DFT results

AgCuF4 (I4/mcm) by r2SCAN+U → Ag 4d electron count per atom (filled states) 9.4, band center ε_4d − EF of occupied Ag states -1.87 eV, Cu 3d electron count per atom (filled states) 9.1, band center ε_3d − EF of occupied Cu states -3.36 eV, F 2p electron count per atom (filled states) 5.7, band center ε_2p − EF of occupied F states -3.44 eV
LiTi2O4 (C2/m) by r2SCAN+U → Ti 3d electron count per atom (filled states) 2.1, centroid of the occupied Ti 3d PDOS (E_VBM = 0) -4.85 eV, O 2p electron count per atom (filled states) 5.0, centroid of the occupied O 2p PDOS (E_VBM = 0) -5.13 eV
RuPd2In3 (P4/mmm) by r2SCAN → Ru 4d electron count per atom (filled states) 7.6, band center ε_4d − EF of occupied Ru states -1.77 eV, Pd 4d electron count per atom (filled states) 9.4, band center ε_4d − EF of occupied Pd states -3.32 eV, In 5s electron count per atom (filled states) 1.0, band center ε_5s − EF of occupied In states -6.76 eV
HfFeAl2 (Pnma) by r2SCAN → Hf 5d electron count per atom (filled states) 3.1, band center ε_5d − EF of occupied Hf states -2.29 eV, Fe 3d electron count per atom (filled states) 6.9, band center ε_3d − EF of occupied Fe states -2.13 eV, Al 3p electron count per atom (filled states) 2.3, band center ε_3p − EF of occupied Al states -3.37 eV
LaPd2SnAs (P4/nmm) by r2SCAN → Sn 5s electron count per atom (filled states) 1.4, band center ε_5s − EF of occupied Sn states -7.68 eV, Sn 5p electron count per atom (filled states) 2.8, band center ε_5p − EF of occupied Sn states -2.67 eV, As 4s electron count per atom (filled states) 1.6, band center ε_4s − EF of occupied As states -11.21 eV
ordered Hf0.5Zr0.5O2 (P-4m2) by r2SCAN → Hf 5d electron count per atom (filled states) 1.6, centroid of the occupied Hf 5d PDOS (E_VBM = 0) -3.18 eV, Zr 4d electron count per atom (filled states) 1.7, centroid of the occupied Zr 4d PDOS (E_VBM = 0) -3.11 eV, O 2p electron count per atom (filled states) 4.9, centroid of the occupied O 2p PDOS (E_VBM = 0) -2.14 eV
C9H7IN2O (P-1) by r2SCAN+rVV10 → N 2p electron count per atom (filled states) 3.6, centroid of the occupied N 2p PDOS (E_VBM = 0) -4.60 eV, I 5p electron count per atom (filled states) 4.9, centroid of the occupied I 5p PDOS (E_VBM = 0) -1.63 eV
Ti6IrN (P-1) by r2SCAN → Ti 3d electron count per atom (filled states) 2.9, band center ε_3d − EF of occupied Ti states -1.67 eV, Ir 5d electron count per atom (filled states) 7.9, band center ε_5d − EF of occupied Ir states -3.61 eV, N 2p electron count per atom (filled states) 4.2, band center ε_2p − EF of occupied N states -5.31 eV